Formula; Space group; System; Theory; Result
Pd3AgCd4; P4/mmm; no spin; r2SCAN; "mass per unit volume 10.47 g/cm^3; cohesive energy per atom 2.79 eV atom⁻¹; electronic density of states at the Fermi level N(EF) 0.30 per eV per atom"
SrLuO(BO3); Pnma; -; r2SCAN; "mass per unit volume 6.03 g/cm^3; formation energy with respect to competing phases 10 meV/atom; cohesive energy per atom 6.71 eV atom⁻¹"
TlMoO4; I41/a; -; HSEsol; "mass per unit volume 7.51 g/cm^3; formation energy with respect to competing phases 85 meV/atom"
MnWCl5; P2; -; r2SCAN+U; "mass per unit volume 3.64 g/cm^3; formation energy with respect to competing phases 66 meV/atom"
Li3AlO3; P-31m; -; r2SCAN; "mass per unit volume 2.76 g/cm^3; formation energy with respect to competing phases 193 meV/atom; cohesive energy per atom 4.77 eV atom⁻¹"
Eu2Ni3Ir; P63/mmc; -; r2SCAN; "mass per unit volume 11.30 g/cm^3; formation energy with respect to competing phases 6 meV/atom; cohesive energy per atom 4.50 eV atom⁻¹; electronic density of states at the Fermi level N(EF) 1.10 per eV per atom"
Mn4NCl5; C2/m; -; r2SCAN+U+rVV10; mass per unit volume 3.53 g/cm^3
ScCo4Zn; F-43m; -; r2SCAN; "mass per unit volume 7.44 g/cm^3; cohesive energy per atom 4.23 eV atom⁻¹; electronic density of states at the Fermi level N(EF) 0.981 per eV per atom"
TiRh2; P6422; -; PBE; "mass per unit volume 9.46 g/cm^3; formation energy with respect to competing phases 210 meV/atom; cohesive energy per atom 6.10 eV atom⁻¹; electronic density of states at the Fermi level N(EF) 1.68 per eV per atom"
SrAlSi; P-6m2; -; PBE; "mass per unit volume 3.17 g/cm^3; formation energy with respect to competing phases -35 meV/atom; cohesive energy per atom 3.60 eV atom⁻¹; electronic density of states at the Fermi level N(EF) 0.43 per eV per atom"
TmCo2ScO6; Pmn21; -; PBE; "mass per unit volume 7.22 g/cm^3; formation energy with respect to competing phases 43 meV/atom"
RbFeO2; P63/mmc; -; r2SCAN; "mass per unit volume 3.73 g/cm^3; formation energy with respect to competing phases 15 meV/atom; cohesive energy per atom 4.54 eV atom⁻¹"